| crystal | space group | system | theory | remark | surface energy [J/m²] |
|---|---|---|---|---|---|
| NaGe2N3 | Cmc21 | (110) surface, 15.1 Å film | PBE | - | 1.03 |
| Co3B | Pnma | (001) surface, 6.5 Å film | r2SCAN+rVV10 | doubtful: it includes the strain energy of another functional's geometry | 3.05 |
| B1 scandium antimonide | - | (001)-oriented surface, d_slab = 11.5 Å | PBEsol | doubtful: it includes the strain energy of another functional's geometry | 0.63 |
| lutetium (Lu) | P63/mmc | (0001)-oriented surface, d_slab = 21.9 Å | PBEsol | doubtful: it includes the strain energy of another functional's geometry | 1.29 |
| half-Heusler titanium nickel tin | - | (110)-oriented surface, d_slab = 6.2 Å | PBE | doubtful: it includes the strain energy of another functional's geometry | 1.80 |
| Al2As2InSb | Imm2 | (100)-oriented surface, d_slab = 6.3 Å | LDA | doubtful: it includes the strain energy of another functional's geometry | 0.79 |
| AsCuPY | P4/nmm | (100)-oriented surface, d_slab = 5.7 Å | PET-OMAD-S (machine-learned potential) | - | 1.42 |
| BiSbSe3 | Pnma | (100) surface, 17.4 Å film | PBEsol | - | 0.13 |
| Ru2Sb2TeS | P21 | (001) surface, 6.0 Å film | PBEsol | doubtful: it includes the strain energy of another functional's geometry | 1.70 |
| CoFe2Mn | P3m1 | (11-20)-oriented surface, d_slab = 4.9 Å | MEAM (force field) | doubtful: the cells may differ in a second way, such as a distortion that only some of them made, so their differences needn't come from the stated change | 2.09 |
| GePd2Si | P21/m | (010)-oriented surface, d_slab = 5.2 Å | PBE | doubtful: it includes the strain energy of another functional's geometry | 1.26 |
| tellurium-I | - | (0001)-oriented surface, d_slab = 10.0 Å | SevenNet-l3i5 (machine-learned potential) | - | 0.20 |